Formula & Symmetry & Method & Theoretical minimum direct band gap [eV] \\
\hline
hexagonal BiMn$_2$Cl & P$\bar{6}$m2, hexagonal & PBE & 0.299 \\